Simulation summary

Within DFT (r2SCAN), an In atom (bonded to 5 O; to 6 O without the defect; 2.68 Å from the defect) at an O vacancy (charge 0; the missing O was bonded to 3 In and 1 Ga; nearest metals Ga at 1.6 Å, In at 2.0 Å, In at 2.3 Å, In at 2.7 Å and Ga at 3.4 Å) in a-In-Ga-O (cation ratio In:Ga = 3:1) (remark: not checked against measurements; a learned potential made the glass; it may ionize in a larger cell; with the core hole its sign may differ) is found to have an initial-state In 1s core-level shift (CLS) from the mean In binding energy in the defect-free film of 0.02 eV and a change in the atom's initial-state In 1s binding energy on introducing the defect of 0.04 eV. Within DFT (r2SCAN), an In atom (bonded to 6 O; to 5 O without the defect; 3.66 Å from the defect) at an O vacancy (charge +2; the missing O was bonded to 3 Ga; nearest metals Ga at 1.8 Å, Ga at 1.9 Å, Ga at 3.3 Å, Ga at 3.5 Å and Ga at 3.6 Å) in amorphous In-Ga oxide (In:Ga = 1:5) (remark: not checked against measurements; a learned potential made the glass; includes a lasting rearrangement of the glass; without the cell's charged background, about 0.2 eV higher per unit of positive charge; with the core hole its sign may differ) is found to have an initial-state In 1s core-level shift (CLS) from the mean In binding energy in the defect-free film of -0.03 eV and a change in the atom's initial-state In 1s binding energy on introducing the defect of -0.22 eV. An In atom (bonded to 6 O; 3.65 Å from the defect) (the lower in shift of 2 such) at interstitial H (charge -1; as H on metal; nearest metals Ga at 1.6 Å, Ga at 2.9 Å, In at 3.0 Å, Zn at 3.5 Å and Ga at 3.5 Å) in amorphous mixed oxide of indium, gallium and zinc in the atomic proportions 3:2:1 was studied in DFT (r2SCAN) (remark: not checked against measurements; a learned potential made the glass; usually not the lowest form at this charge; without the cell's charged background, about 0.2 eV higher per unit of positive charge; with the core hole its sign may differ), where its initial-state In 1s core-level shift (CLS) from the mean In binding energy in the defect-free film equals -0.35 eV and its change in the atom's initial-state In 1s binding energy on introducing the defect equals -0.14 eV. An In atom (with a share of the trapped electrons; neighbours O at 2.08, 2.10, 2.15 and 2.20 Å; nearest metal In at 2.77 Å; 2.77 Å from the defect) at interstitial H (charge -1; as a hydroxyl; nearest metals Ga at 2.5 Å, In at 2.5 Å, In at 2.7 Å, In at 2.7 Å and In at 2.8 Å) in a-In-Ga-O (cation ratio In:Ga = 1:1) was studied in DFT (r2SCAN) (remark: not checked against measurements; a learned potential made the glass; it may ionize in a larger cell; metals trap two of the electrons, and in HSE06 such forms are almost never as stable as charge +1; includes a lasting rearrangement of the glass; without the cell's charged background, about 0.2 eV higher per unit of positive charge; with the core hole its sign may differ), where its initial-state In 1s core-level shift (CLS) from the mean In binding energy in the defect-free film equals 0.31 eV and its change in the atom's initial-state In 1s binding energy on introducing the defect equals 0.44 eV. Within DFT (r2SCAN), an In atom (bonded to 6 O; 3.83 Å from the defect) at an O vacancy with one H 2.8 Å away (charge -1; as H on metal; the missing O was bonded to 2 In and 2 Ga; the metals nearest to the vacant site are In at 1.8 Å, Ga at 1.9 Å, In at 2.2 Å, Ga at 2.5 Å and Ga at 3.6 Å) in amorphous In-Ga oxide (In:Ga = 2:1) (remark: not checked against measurements; a learned potential made the glass; metals trap two of the electrons, and in HSE06 such forms are almost never as stable as charge +1; includes a lasting rearrangement of the glass; without the cell's charged background, about 0.2 eV higher per unit of positive charge; with the core hole its sign may differ) is found to have an initial-state In 1s core-level shift (CLS) from the mean In binding energy in the defect-free film of -0.25 eV and a change in the atom's initial-state In 1s binding energy on introducing the defect of -0.04 eV. Within DFT (r2SCAN), an In atom (with a share of the trapped electrons; neighbours O at 2.08, 2.18, 2.21 and 2.23 Å; nearest metal In at 2.99 Å; 1.88 Å from the defect) at an O vacancy with one H 4.0 Å away (charge -1; as H on metal; the missing O was bonded to 4 In; the metals nearest to the vacant site are In at 1.7 Å, In at 1.9 Å, In at 2.0 Å, Zn at 3.7 Å and Ga at 3.8 Å) in amorphous In-Ga-Zn oxide (In:Ga:Zn = 4:1:1) (remark: not checked against measurements; a learned potential made the glass; metals trap two of the electrons, and in HSE06 such forms are almost never as stable as charge +1; without the cell's charged background, about 0.2 eV higher per unit of positive charge; with the core hole its sign may differ) is found to have an initial-state In 1s core-level shift (CLS) from the mean In binding energy in the defect-free film of 0.55 eV and a change in the atom's initial-state In 1s binding energy on introducing the defect of 0.35 eV. Within DFT (r2SCAN), an In atom (bonded to 5 O and 1 H; to 6 O without the defect; 1.94 Å from the defect) at an O vacancy holding one H (charge +1; as H on metal; the missing O was bonded to 1 In and 2 Ga; nearest metals Ga at 1.7 Å, In at 2.0 Å, Ga at 2.6 Å, Ga at 3.3 Å and In at 3.4 Å) in a-In-Ga-O (cation ratio In:Ga = 1:2) (remark: not checked against measurements; a learned potential made the glass; without the cell's charged background, about 0.2 eV higher per unit of positive charge; with the core hole its sign may differ) is found to have an initial-state In 1s core-level shift (CLS) from the mean In binding energy in the defect-free film of 0.70 eV and a change in the atom's initial-state In 1s binding energy on introducing the defect of 0.52 eV. An In atom (bonded to 5 O; 3.58 Å from the defect) at interstitial H (charge -1; as a hydroxyl; nearest metals In at 2.6 Å, Zn at 2.8 Å, In at 2.8 Å, In at 2.9 Å and In at 3.0 Å) in amorphous mixed oxide of indium, gallium and zinc in the atomic proportions 3:1:1 was studied in DFT (r2SCAN) (remark: not checked against measurements; a learned potential made the glass; it may ionize in a larger cell; metals trap two of the electrons, and in HSE06 such forms are almost never as stable as charge +1; includes a lasting rearrangement of the glass; without the cell's charged background, about 0.2 eV higher per unit of positive charge; with the core hole its sign may differ), where its initial-state In 1s core-level shift (CLS) from the mean In binding energy in the defect-free film equals -0.36 eV and its change in the atom's initial-state In 1s binding energy on introducing the defect equals -0.32 eV. Within DFT (r2SCAN), an In atom (bonded to 5 O; 2.62 Å from the defect) at two interstitial H from a split H2 (charge 0; as one H on metal and a hydroxyl; the metals nearest to either H are Zn at 1.8 Å, In at 2.0 Å, Zn at 2.5 Å, In at 2.6 Å and In at 2.6 Å) in a-In-Zn-O (cation ratio In:Zn = 2:1) (remark: not checked against measurements; a learned potential made the glass; with the core hole its sign may differ) is found to have an initial-state In 1s core-level shift (CLS) from the mean In binding energy in the defect-free film of 0.29 eV and a change in the atom's initial-state In 1s binding energy on introducing the defect of 0.17 eV. Within DFT (r2SCAN), an In atom (bonded to 6 O; 3.70 Å from the defect) at an O vacancy holding one H (charge -1; as H on metal; the missing O was bonded to 3 In and 1 Zn; nearest metals In at 2.1 Å, In at 2.1 Å, Zn at 2.2 Å, In at 2.6 Å and Zn at 3.7 Å) in amorphous mixed oxide of indium, gallium and zinc in the atomic proportions 10:1:1 (remark: not checked against measurements; a learned potential made the glass; it may ionize in a larger cell; metals trap two of the electrons, and in HSE06 such forms are almost never as stable as charge +1; without the cell's charged background, about 0.2 eV higher per unit of positive charge; with the core hole its sign may differ) is found to have an initial-state In 1s core-level shift (CLS) from the mean In binding energy in the defect-free film of -0.25 eV and a change in the atom's initial-state In 1s binding energy on introducing the defect of 0.19 eV.